{"compound": "monoclinic HfO2(001) after amination, with bridge-bonded NH2 at 3.8 nm⁻² and bridge-bonded OH at 3.8 nm⁻²", "system": "Cl atom (bonded to Mo, and to Hf of the surface; accepting an H bond from N) of intact adsorbed MoO2Cl2, coverage 0.95 × 10¹⁴ cm⁻²", "method": "r²SCAN+rVV10", "remark": "the surface is metastable, as it has a lower form", "bonded Cl–Mo distance [Å]": 2.63, "adsorbate–surface Cl–Hf bond length [Å]": 2.72, "H···A contact length of the accepted hydrogen bond (D = N) [Å]": 2.44, "height h above the top non-H atom of the adsorbate-free slab [Å]": 1.2}
{"compound": "α-cristobalite SiO2(101) with 4.9 single silanols per nm²", "system": "Zr atom (in C6H18N3Zr; bonded to 3 N, and to 2 O of the surface) of the adsorbed product of the step O-Zr(NEtMe)3* + NH3 → O-Zr(NH2)(NEtMe)2* + HNEtMe (earlier: Zr(NEtMe)4 binds at O-H and loses NEtMe as HNEtMe), coverage 0.61 per nm²", "method": "r²SCAN ΔSCF on r²SCAN+rVV10 geometries", "remark": "its lab check passed, but had no case like this; its calibration, in a metal, may not carry over; the product may have lower forms; less sure for a transition metal in a compound", "BE(Zr 3d5/2) relative to E_vac of the surface prior to adsorption (single-line experimental calibration) [eV]": 186.20}
{"compound": "zinc-blende CdTe", "space_group": "F-43m, No. 216", "system": "Ge at the Cd position, spin state with total moment 1 μB for defect charge +1 and 0 μB for defect charge 0", "method": "DD-r²SCAN", "remark": "from an extrapolated curve; such barriers missed their lab check, and real ones can be far lower", "classical barrier for electron capture at charge state +1 (configuration-coordinate diagram) [eV]": 0.34}
{"compound": "amorphous Ga-Zn oxide (Ga:Zn = 2:1)", "system": "O atom (bonded to 3 Ga and 1 Zn; 2.61 Å from the defect) at an O vacancy holding one H (charge -1; as H on metal; the missing O was bonded to 3 Ga; nearest metals Ga at 1.7 Å, Ga at 1.8 Å, Ga at 2.2 Å, Zn at 2.9 Å and Ga at 3.1 Å)", "method": "LAK on r²SCAN geometries", "remark": "such values missed their lab check; a learned potential made the glass; metals trap two of the electrons; the sign means little, as η is near 1", "¹⁷O QCC (C_Q) [MHz]": -2.00}
{"compound": "InGaZnO4", "space_group": "P2/m", "system": "Zn on Ga's site next to a vacancy of Ga, with its cations ordered, net spin 0 μB at charge -2 and 1 μB at charge -3, in a metastable form at charge -2", "method": "r2SCAN meta-GGA", "remark": "one charge is never the lowest (negative U); may be a broken-symmetry spin state; the pair isn't bound at some charges; such values missed their lab check", "photoluminescence linewidth at 0 K for recombination of a valence-band hole with the defect in charge state -3 [eV]": 0.34}
{"compound": "h-BN", "system": "defect pair of Mg at the B position and a N antisite on the B site, in the +2 charge state with spin 1/2, roughly C1 point symmetry, at the measured lattice", "method": "DD-PBE0 on HSE06 geometries", "integrated spin density summed over all B sites [electrons]": 0.02, "integrated spin density summed over all Mg sites [electrons]": 0.00, "integrated spin density summed over all N sites [electrons]": 0.98}
{"compound": "beta-Ga2O3", "space_group": "C2/m", "system": "Bi on Ga's site, on the Ga site with 6 O neighbours at a mean 2.00 Å, net spin 1 μB at charge +1 and 0 μB at charge 0", "method": "DD-r²SCAN", "remark": "the host also self-traps holes; such values missed their lab check", "vertical photoluminescence energy for hole capture at charge 0 [eV]": 1.75, "vertical hole photoionization energy of the defect in charge state +1 [eV]": 3.85}
{"compound": "MoS2", "system": "S primary knock-on atom (PKA), 2H phase, Mo coordination 3, 150 atoms, 0 K, r2SCAN+rVV10 a and c, recoil ~3° from the direction of one bond, toward the neighbour, 3° from the nearest bond, polar angle 47° from c, impact parameter 0.1 Å relative to the Mo atom 2.4 Å ahead, one trajectory, recoil energy 24.8 eV", "method": "r²SCAN molecular dynamics", "recoil atom kinetic energy after 444.8 fs [eV]": 0.22, "recoil atom kinetic energy after 661.67 fs [eV]": 0.03}